Simulation summary

Compound & Symmetry & Method & (ρλ)_c [10⁻¹⁶ Ω m²] \\
\hline
Al4RhNi & I422 & DFT (r2SCAN) & 16.32 \\